Simulation summary

compound & system & method & minimum optical phonon frequency ω$_{min}$ at the Γ point (imaginary modes negative) [cm-1] \\
\hline
zirconium diselenide & two-dimensional crystal & PBEsol & 102.5 \\